EAM (force field) gives a (110) slab of WAu (Pm3̄m, No. 221) (13.6 Å thick film) a surface energy of 1.09 J/m2. r²SCAN predicts that a (010) slab of Au₆Ag₂In (C2/m, No. 12) (6.3 Å thick film) has a surface energy of 0.95 J/m2. PBEsol predicts that the (001) surface of LaPdSn (Pnma) (11.9 Å film) has a work function of 3.03 eV. HSEsol predicts that Ca2SnSe4 (Pbam) has a theoretical band gap of 0.83 eV. HSE06 predicts that a (100) slab of MgHg₂Zn₂Te₅ (I4̄m2, No. 119) (6.7 Å thick film) has an ionization potential of 5.42 eV. LDA gives a Bi dopant on a Rh site in CuRhF₆ (R3̄, No. 148) (1-in-4 replacement) a theoretical widest gap near the Fermi level of 0.930 eV and a theoretical gap between filled and empty levels of 0.000 eV. PET-OMat-S (machine-learned potential) gives a (0001) slab of Ni₃Sn (P6₃/mmc, No. 194) (8.4 Å thick film) a surface energy of 1.40 J/m2. HISS predicts that a (100) slab of Fe₂CoPt (I4̄m2, No. 119) (5.4 Å thick film) has a work function of 4.28 eV. SevenNet-0 (machine-learned potential) gives SrCa₂Al (P4/mmm, No. 123) an elastic constant C44 of 11.24 GPa, a Poisson's ratio (Hill average) of 0.378, a longitudinal speed of sound in a polycrystal of 3.143 km/s, a transverse speed of sound in a polycrystal of 1.392 km/s and an elastic Debye temperature of 140.3 K. r²SCAN+D3(BJ) gives Hf₃SnSe₆Te₂ (Cm, No. 8) a density of states within about 0.4 eV of the Fermi level of 0.158 states/eV per atom. r²SCAN gives a (001) slab of RhSbS (P2₁3, No. 198) (6.0 Å thick film) a theoretical smallest direct gap of 0.480 eV. HSE06 predicts that Mg4SnGeO8 (F-43m) has an elastic Debye temperature of 652.0 K. PET-OMat-S (machine-learned potential) gives Sr₂Pb₄TeSe₅ (C2, No. 5) a formation energy of -1.02 eV/atom. r²SCAN predicts that a Cl dopant on a C site (site 3 of 4) in 8H-SiC (12.5% Cl doping) has a mean distance from the doped site to its 4 nearest neighbours of 2.818 Å and a change in volume per atom of 14.68 %. r²SCAN predicts that Na2AgAsS4 (Pmn21) has an onset of strong absorption (10 per μm) of 2.408 eV, a refractive index at 589 nm of 2.602, a refractive index at 193 nm of 2.147 and an extinction coefficient at 193 nm of 0.759. PBEsol+D3 predicts that a (100) slab of In₂GaAl₂Sb₅ (I4̄m2, No. 119) (6.7 Å thick film) has an ionization potential of 4.59 eV. SCAN predicts that HfWO₅ (Pm, No. 6) has a volume of 12.6 Å³/atom. PBEsol predicts that Cd₂MnNbO₆ (C2, No. 5) (remark: not the ground state) has a volume of 11.5 Å³/atom. PBEsol predicts that BeMgGe₂N₄ (Ama2, No. 40) has an electron effective mass of 0.24 m_e. v2-sregTM gives Sn₄Si₄C₅Ge₃ (P1, No. 1) a density of states within about 0.4 eV of the Fermi level of 0.099 states/eV per atom. HSE06 predicts that a (112̄0) slab of Cd₂HgSSe₂ (P3m1, No. 156) (8.5 Å thick film) has a theoretical band gap of 1.94 eV. HSE06 predicts that BaSn₂O₃ (C2/c, No. 15) has a volume of 21.0 Å³/atom. r²SCAN predicts that U₂SiGeO₈ (C2, No. 5) has a net spin moment of the cell of 8.002 μB and a largest spin moment on one atom of 2.037 μB. PET-MAD-S 1.6 (machine-learned potential) gives the (100) surface of In8Al (I4/mmm) (15.2 Å film) a surface energy of 0.41 J/m2.